Calculated properties

When Ag6AuCu3 in C2 is calculated with MACE-MPA-0 (machine-learned potential) (remark: doubtful: the cell and its end members may not have kept one structure), the E_mix (ref. Au2Ag3 and Cu2Ag3, both Immm) is 5.464 meV/atom.
When CuAu3Ag6 in C2 is calculated with GAM (remark: doubtful: it includes the strain energy of another functional's geometry), the E_mix (ref. Au2Ag3 and Cu2Ag3, both Immm) is 1.780 meV/atom.